We ran DFT-LDA on Cu3Pd8 [C2/m] and found that its computed E_g is 0.00 eV.

When the (110) surface of AuRu4Sc5 [P4/mmm] (film 6.8 angstroms in thickness) is calculated with GGA-PBEsol, the computed E_g is 0.00 eV.

We ran r²SCAN on Cd2SrBaCs4As4 [I-42m] and found that its computed E_g is 0.71 eV.

When Ga3CuIr4 [Fmmm] is calculated with HISS, the computed E_g is 0.00 eV.

We ran HSEsol on the (010) surface of Y2CrMnO6 [P21/c] (11.3 Å film) (remark: not the ground state) and found that its computed E_g is 2.42 eV.

We ran r2SCAN+rVV10 on ScRuCoP2 [I-4m2] and found that its computed E_g is 0.00 eV.

We ran GGA-PBEsol on the (001) surface of Sn2PdLa8 [C2/m] (film 19.3 angstroms in thickness) and found that its computed E_g is 0.00 eV.

We ran HSE12 on a 2D form of Ga2In6TeSe7 [Cm] (1 ML) and found that its computed E_g is 2.60 eV.

When the (010) surface of Ti2WCo3Ge3 [Amm2] (15.7 Å film) is calculated with HSEsol, the computed E_g is 0.00 eV.

When the (10-10) surface of Rh4VMg3 [R-3m] (film 5.0 angstroms in thickness) is calculated with HISS, the computed E_g is 0.00 eV.

When the (10-10) surface of In2Sn7 [P-31m] (14.8 Å film) is calculated with HSE, the computed E_g is 0.00 eV.

We ran HSE on the (001) surface of ZrPtGe [Pnma] (15.3 Å film) and found that its computed E_g is 0.00 eV.